r2SCAN molecular dynamics gives the recoil ejection of SiHBr from the surface of initially clean asymmetric-dimer Si(100)-p(2×2) with HBr added to a coverage of 5.1 × 10¹⁴ cm⁻² (10.37 eV center-of-mass recoil of SiHBr along the outward normal, with its Si atom 2.12 Å below the highest atom and 2 Si-Si bonds to the substrate, cell area 1.18 nm², T = 0 K, one trajectory) a kinetic energy of the SiHBr centre-of-mass motion normal to the surface after 121.1 fs of 2.27 eV and a kinetic energy of the SiHBr centre-of-mass motion normal to the surface after 147.5 fs of 2.08 eV.